Calculations on the etch step (*Si)(*SiH)2Si• + NF3(g) → (*Si)(*SiH)2SiF + NF2(g) (the dangling bond taking F from NF3) on hydrogen-terminated silicon (110) with one Si-H bond per top-layer atom (in-plane cell area of 1.25 nm²) with HSE06-D3(BJ)//r2SCAN+rVV10 with a ωB97M-V cluster correction (remark: not checked against measurements) yield an adsorption energy before reaction (negative if bound) of -0.09 eV, a reaction energy (from the separated reactants to the separated products) of -3.30 eV, a reaction energy (from the separated reactants to the adsorbed products, before desorption) of -3.41 eV and a desorption energy of the gaseous product of 0.11 eV.
With HSE06-D3(BJ)//r2SCAN+rVV10, we obtain for the reaction O-H* + SiH3Cl → O-SiH3* + HCl (first ligand exchange) on (101) surface of α-cristobalite SiO2 with 4.9 Q³ silanols per nm² (simulation cell of area 1.63 nm²) (remark: not checked against measurements) an adsorption energy before reaction (negative if bound) of -0.45 eV, a reaction energy (from the separated reactants to the separated products) of -0.08 eV, a reaction energy (from the separated reactants to the separated products, at the best site found) of -0.18 eV, a reaction energy (from the separated reactants to the adsorbed products, before desorption) of -0.38 eV and a desorption energy of the gaseous product of 0.31 eV.
With rev-vdW-DF2//r2SCAN+rVV10, we obtain for the reaction N-SiF3* + NH3 → N-SiF2(NH2)* + HF (co-reactant's ligand exchange; following N-H* + SiF4 → N-SiF3* + HF; the grafted Si is bonded to one NH of the surface) on β-Si3N4(0001) with respective NH2 and NH surface densities of 6.0 and 6.0 nm⁻² (simulation cell of area 1.50 nm²) (remark: not checked against measurements) an adsorption energy before reaction (negative if bound) of -0.49 eV, a reaction energy (from the separated reactants to the separated products) of 0.82 eV, a reaction energy (from the separated reactants to the adsorbed products, before desorption) of 0.01 eV and a desorption energy of the gaseous product of 0.81 eV.
With r2SCAN+rVV10, we obtain for the etch step (*Ge)Ge(OH)3 + HF(g) → *GeH + GeF(OH)3(g) (HF breaking the last Ge-Ge back bond) on hydrogen-terminated germanium (111) with one Ge-H bond per top-layer atom (in-plane cell area of 1.25 nm²) (remark: not checked against measurements) an adsorption energy before reaction (negative if bound) of -0.64 eV, a reaction energy (from the separated reactants to the separated products) of 0.12 eV, a reaction energy (from the separated reactants to the adsorbed products, before desorption) of -0.17 eV and a desorption energy of the gaseous product of 0.29 eV.